r2SCAN run on polar Pca2₁ phase of ZrO₂ with 6.25 cat.% Ce, (001) layer, +2% biaxial strain, one quasi-random Zr₃₀Ce₂O₆₄ structure, lowest polarization-inversion path found with no constraint on the path, 32 formula units (remark: not checked against measurements; the path passes a structure below both polar states) finished: polarization reversal barrier = 9.6 meV per formula unit
HSE06 run on monoclinic zirconium oxide, Cl_O–La_Zr pair, energetically preferred configuration in each charge state (remark: not checked against measurements) finished: relaxation volume for q = +2, E_F at the VBM = 20.1 Å3, relaxation volume for q = +2, E_F at the CBM = 18.9 Å3, biaxial strain coefficient of the formation energy ((001) plane, tensile strain positive) in charge state +2, Fermi energy at the valence-band maximum = -284 meV/%, linear coefficient of E_f(ε) for uniaxial stress in the [100] direction, ε > 0 in tension, charge state +2, ε_F at the VBM = -97 meV/%
r2SCAN+rVV10 run on a single Ti adatom on Au(111) under 3% of biaxial tension (remark: this method missed its lab check on metal adatoms; functionals disagree on its spin; one such structure, met by chance) finished: atomic adsorption energy with respect to the isolated atom, once incorporated into or reconstructing the surface = -5.073 eV
dielectric-dependent r2SCAN hybrid on r2SCAN geometries run on gallium(III) arsenide (GaAs) (space group F4̄3m, No. 216), iron on the gallium site at the undissociated screw dislocation, Burgers vector 1/2⟨110⟩, line along ⟨110⟩, core structure: glide set, reconstructed with a double period, one defect per 16.0 Å of line (remark: the same calculation in r2SCAN missed its lab check in Si) finished: defect–dislocation interaction energy at defect charge q = -1, with attraction counted as positive = 0.50 eV
r2SCAN run on hafnium orthosilicate (HfSiO₄) (space group I4₁/amd, No. 141), N_O–Ti_Hf pair, charge state +1 finished: q_Bader(O) for one atom 1.4 Å from the defect center = -1.04 e, q_Bader(O) for one atom 2.0 Å from the defect center = -1.44 e, average Bader charge of 2 O atoms 2.2 Å from the defect center = -1.44 e, q_Bader(Si) for one atom 2.3 Å from the defect center = 3.15 e, q_Bader(O) for one atom 2.8 Å from the defect center = -1.44 e, q_Bader(Hf) for one atom 2.8 Å from the defect center = 2.71 e
r2SCAN run on substitutional Bi on the Ta site in amorphous Ta₄N₅, site average (remark: not checked against measurements; a learned potential made the glass; only 2 sites gave a value; sites were chosen for an easy hop of the host's atom) finished: migration barrier into a neighboring Ta vacancy = 1.31 eV
transition-state theory on RPBE with r2SCAN+rVV10's prefactor run on isolated magnesium adatom at an A step on Mg(0001) (remark: the same calculation in r2SCAN+rVV10 missed its lab check on barriers; only a scale, as the barrier is under 3 kT) finished: rate constant k(25 °C) per path for descent of the step by hopping = 2.5e+11 s⁻¹, rate constant k(100 °C) per path for descent of the step by hopping = 4.3e+11 s⁻¹, rate constant k(250 °C) per path for descent of the step by hopping = 8.1e+11 s⁻¹, rate constant k(400 °C) per path for descent of the step by hopping = 1.1e+12 s⁻¹
r2SCAN run on titanium trialuminide (Al₃Ti) (space group I4/mmm, No. 139), freestanding nanowire (growth direction [100], diameter 1.02 nm), tI8 D0₂₂ lattice, 20 atoms per period along the axis, as Al₁₅Ti₅ (remark: magnetic here, unlike the bulk, perhaps spuriously) finished: average bond length change upon relaxation from the ideal cut = -1.8 %, maximum internuclear distance across the wire = 9.6 Å